monoclinic CdC4HO4N3·2H2O [P2_1/c, #14]
functional: r2SCAN+rVV10
volumetric mass density: 2.68 g/cm³
energy relative to competing phases: 185 meV/atom
cohesive energy of the solid: 4.70 eV/atom

monoclinic NiIrSb6(10-1) slab [C2/m, #12], ISPIN = 1
functional: r2SCAN+rVV10
specific surface energy: 0.86 J/m^2

Ba16Cu15InO24 [Cm], no spin
functional: r2SCANh
volume per atom: 21.3 A^3/atom

PrRhBr [P-3m1]
functional: r2SCAN+D4
volumetric mass density: 6.34 g/cm³
energy relative to competing phases: 9 meV/atom
density of states at the Fermi level: 0.11 per eV per atom

tetragonal Sr3SiO5 (tristrontium silicate) [I4/mcm, #140], (112) slab
functional: DFT-r2SCAN
remark: on (112), C next to Sr, H to O
adsorption energy ΔE_ads of CH4 dissociated into neighboring fragments, calculated with r2SCAN: -0.23 eV

Bi2Si3O9 [P63/m], (0001) surface
functional: band alignment (HSE06, as a correction to r2SCAN)
barrier height for electron injection from GaN (HSE06): 3.01 eV
HSE06 valence band offset (hole barrier) from GaN: -0.94 eV
HSE06 barrier min(Φe, Φh) for injection from GaN at the most stable surface: -0.94 eV

cubic TiSb (titanium monoantimonide) [Fm-3m, #225]
functional: DFT-r2SCAN
largest site-resolved magnetic moment: 0.76 μB
magnetic polarization J: 0.00 T
abs((N_↑ − N_↓)/(N_↑ + N_↓)) at EF: 0.00 %
E(lowest non-FM order) − E(FM): -39 meV per magnetic atom

La4Os6O19 [I23]
functional: DFT-r2SCAN
magnetic moment: 0.07 μB per atom